Computed values

compound	space group	theory	average bond length from Ga to its 5 closest atoms [Å]
Ba3Pd3Ga2SiGe6	Fmm2	DFT (r2SCAN)	2.732